Computed values

Formula; System; Method; Remark; EB(Zr 3d5/2) (adsorbate-free surface E_vac = 0, calibrated to one experimental line) [eV]
pristine monoclinic ZrO2(-111); "surface Zr atom (bonded to 6 O, and to Cl of the adsorbate; 1.3 Å below the adsorbate-free surface's top heavy atom; one of 4 alike) beside reacted WCl6 (split into Cl5W (on O and Zr) and Cl (on Zr)), coverage 0.75 per nm²"; HSE06 ΔSCF on r2SCAN+rVV10 geometries; "its lab check passed, but had no case like this; its calibration, in a metal, may not carry over; other products may be lower; less sure for a transition metal in a compound"; 186.77